{"compound": "BiPtSe", "space_group": "P213, no. 198", "system": "face: (1 1 0)", "method": "RPBE", "remark": "on (110)", "PZC (RPBE) [V]": -0.16, "Cdl (RPBE) [μF/cm²]": 15.5}